formula; space group; case; theory; remark; result; observed
cubic InN; -; -; DFT (LDA); -; "G_VRH 52.80 GPa; Young's modulus E in the Hill approximation 140.4 GPa; energy difference ΔE with respect to the wurtzite phase 11.41 meV/atom; Poisson's ratio (Hill) 0.329; H_V (empirical estimate) 7.973 GPa; longitudinal wave speed c_L in a polycrystal 5.467 km/s"; InN (wurtzite, P63mc): Knoop hardness 1140 kgf/mm²
BaCaO2; P-6m2; -; MACE-MPA-0 (machine-learned potential); -; "G_VRH 15.94 GPa; Young's modulus E in the Hill approximation 44.86 GPa; single-crystal elastic constant C11 118.2 GPa; single-crystal elastic constant C12 70.81 GPa; single-crystal elastic constant C13 34.72 GPa; single-crystal elastic constant C33 213.4 GPa"; -
ordered MgS0.5Te0.375Se0.125; P3m1; -; PET-OMat-S (machine-learned potential); -; "G_VRH 15.10 GPa; Young's modulus E in the Hill approximation 40.59 GPa; single-crystal elastic constant C11 66.09 GPa; single-crystal elastic constant C12 36.00 GPa; single-crystal elastic constant C13 30.41 GPa; single-crystal elastic constant C33 64.79 GPa"; -
Al2GaN3; P3m1; -; MACE-MPA-0 (machine-learned potential); -; "G_VRH 106.9 GPa; Young's modulus E in the Hill approximation 266.1 GPa; single-crystal elastic constant C11 334.0 GPa; single-crystal elastic constant C12 120.2 GPa; single-crystal elastic constant C13 76.94 GPa; single-crystal elastic constant C33 347.4 GPa"; -
Ti3Mo3Al2C4; P3m1; -; SevenNet-l3i5 (machine-learned potential); -; "G_VRH 79.41 GPa; Young's modulus E in the Hill approximation 209.0 GPa; single-crystal elastic constant C11 297.0 GPa; single-crystal elastic constant C12 126.2 GPa; single-crystal elastic constant C13 141.8 GPa; single-crystal elastic constant C33 291.8 GPa"; -
Ti3MoN2; Pc; -; PET-OMat-S (machine-learned potential); -; "G_VRH 86.74 GPa; Young's modulus E in the Hill approximation 225.0 GPa; ω_max(Γ) of the simulation cell 629.1 1/cm; energy per atom referenced to the Imm2 atomic arrangement -10.38 meV/atom"; -
ordered Na0.5Li0.5GaTe2; P-42c; -; PET-MAD-S 1.6 (machine-learned potential); -; "G_VRH 10.12 GPa; Young's modulus E in the Hill approximation 27.15 GPa; ω_max(Γ) of the simulation cell 306.7 1/cm; energy per atom referenced to the I-4 atomic arrangement 16.92 meV/atom; Poisson's ratio (Hill) 0.342; longitudinal wave speed c_L in a polycrystal 3.087 km/s"; -
In6PAs5; P3m1; -; PET-OMat-S (machine-learned potential); -; "G_VRH 26.64 GPa; Young's modulus E in the Hill approximation 67.78 GPa; single-crystal elastic constant C11 90.17 GPa; single-crystal elastic constant C12 31.84 GPa; single-crystal elastic constant C13 26.01 GPa; single-crystal elastic constant C33 97.78 GPa"; -
ordered Sn0.5Ge0.5; F-43m; -; GFN1-xTB (tight binding); -; "G_VRH 22.94 GPa; Young's modulus E in the Hill approximation 61.58 GPa; single-crystal elastic constant C11 86.49 GPa; single-crystal elastic constant C12 54.33 GPa; single-crystal elastic constant C44 29.10 GPa"; -
MgBe2N2; P-3m1; -; PBEsol+D3; -; "G_VRH 190.9 GPa; Young's modulus E in the Hill approximation 435.2 GPa; single-crystal elastic constant C11 454.5 GPa; single-crystal elastic constant C12 65.55 GPa; single-crystal elastic constant C13 79.01 GPa"; -
Fe4Co3Ni; I4/mmm; -; EAM (force field); -; "G_VRH 61.50 GPa; Young's modulus E in the Hill approximation 164.9 GPa; single-crystal elastic constant C11 302.1 GPa; single-crystal elastic constant C12 56.33 GPa; single-crystal elastic constant C13 158.8 GPa; single-crystal elastic constant C33 199.5 GPa"; -
cubic RbPbBr3; Pm-3m; -; MACE-MPA-0 (machine-learned potential); -; "G_VRH 7.03 GPa; Young's modulus E in the Hill approximation 18.88 GPa; single-crystal elastic constant C11 43.71 GPa; single-crystal elastic constant C12 8.28 GPa; single-crystal elastic constant C44 3.35 GPa; Poisson's ratio (Hill) 0.343"; -
BaCaC2O6; R-3m; -; MACE-MPA-0 (machine-learned potential); -; "G_VRH 20.23 GPa; Young's modulus E in the Hill approximation 54.12 GPa; single-crystal elastic constant C11 122.3 GPa; single-crystal elastic constant C12 50.12 GPa; single-crystal elastic constant C13 32.36 GPa; single-crystal elastic constant C33 62.20 GPa"; -
RbScFeN2; P-4m2; -; MACE-MPA-0 (machine-learned potential); not the ground state; "G_VRH 13.03 GPa; Young's modulus E in the Hill approximation 35.19 GPa; single-crystal elastic constant C11 84.28 GPa; single-crystal elastic constant C12 49.30 GPa; single-crystal elastic constant C13 7.20 GPa; single-crystal elastic constant C33 69.38 GPa"; -
Ba2ZrPbO6; P4/mmm; -; DFT (PBEsol); -; "G_VRH 81.98 GPa; Young's modulus E in the Hill approximation 206.2 GPa; single-crystal elastic constant C11 276.8 GPa; single-crystal elastic constant C12 74.24 GPa; single-crystal elastic constant C13 75.11 GPa"; -
BaBiO2Cl; Cmcm; using the PbBiO2Cl cell parameters; DFT (LDA); -; "G_VRH 29.74 GPa; Young's modulus E in the Hill approximation 80.10 GPa"; -